Calculated properties

Within HSEsol, a sheet of HfSSe (+2.25% biaxial strain in its plane) (remark: doubtful) is found to have an electron affinity (EA) of 4.7 eV. A sheet of GeSnI4 (+1.5% biaxial strain in its plane) was studied in PBE, where its electron affinity (EA) equals 4.1 eV. A 2D form of Sb2 Se2 Sn1 Te2 (+3.2% uniaxial strain along a shortest lattice vector, other dimensions held) was studied in r2SCAN (remark: doubtful), where its electron affinity (EA) equals 4.6 eV. Within PBEsol, a 2D form of O3 Tl4 (-2% biaxial strain in its plane) is found to have an electron affinity (EA) of 3.5 eV. Within PBEsol, a 2D form of Hf1 S2 Se2 Zr1 (+2% biaxial strain in its plane) is found to have an electron affinity (EA) of 5.2 eV. Within PBE, a 2D form of S1 Se1 Sn2 (+2.4% uniaxial strain along a shortest lattice vector, other dimensions held) (remark: doubtful) is found to have an electron affinity (EA) of 3.5 eV. A 2D form of S2 Se2 Si1 Sn1 was studied in RPBE (remark: doubtful), where its electron affinity (EA) equals 5.2 eV. Within PBEsol, a 2D form of Bi1 Sb1 Te3 is found to have an electron affinity (EA) of 4.4 eV. Within PBEsol, a 2D form of Cl5 I1 Pb3 (remark: doubtful) is found to have an electron affinity (EA) of 4.1 eV. Within HSE03, a 2D form of Br6 Mg2 Sn1 (+0.8% biaxial strain in its plane) is found to have an electron affinity (EA) of 3.2 eV. A 2D form of Bi1 Sb1 Se3 was studied in PBE+D3(BJ) (remark: doubtful), where its electron affinity (EA) equals 4.9 eV. Within r2SCAN, a 2D form of Ga1 In3 S4 (+0.5% biaxial strain in its plane) (remark: doubtful) is found to have an electron affinity (EA) of 4.3 eV. A sheet of SnSSe (+1.5% biaxial strain in its plane) was studied in r2SCAN+D3(BJ) (remark: doubtful), where its electron affinity (EA) equals 5.1 eV. A 2D form of copper tungsten sulfide (Cu2WS4) (+4% uniaxial strain in its plane, at right angles to a shortest lattice vector, other dimensions held) was studied in PBEsol, where its electron affinity (EA) equals 4.2 eV. A 2D form of Ga2 S1 Se1 (+0.5% biaxial strain in its plane) was studied in RPBE (remark: doubtful), where its electron affinity (EA) equals 4.1 eV. Within LDA, a 2D form of S3 Se1 W2 (remark: doubtful) is found to have an electron affinity (EA) of 4.1 eV. Within HSE03, a 2D form of Ge1 I2 La1 Y1 (remark: doubtful) is found to have an electron affinity (EA) of 4.2 eV. A sheet of Ga2TeSe (+4.5% uniaxial strain along a shortest lattice vector) was studied in LDA (remark: doubtful), where its electron affinity (EA) equals 4.6 eV. A 2D form of Mo1 S7 Te1 W3 was studied in PW91 (remark: doubtful), where its electron affinity (EA) equals 3.8 eV. A sheet of CrGeTe3 was studied in r2SCAN, where its electron affinity (EA) equals 4.5 eV. Within PBEsol, a sheet of AlSb is found to have an electron affinity (EA) of 4.6 eV. A 2D form of Mo1 Te4 W1 (+1.2% biaxial strain in its plane) was studied in revTPSS, where its electron affinity (EA) equals 3.8 eV. A sheet of As2Se3 was studied in WC, where its electron affinity (EA) equals 4.4 eV. A sheet of PbSnO2 (+1.5% uniaxial strain along a shortest lattice vector) was studied in revPBE (remark: doubtful), where its electron affinity (EA) equals 3.0 eV.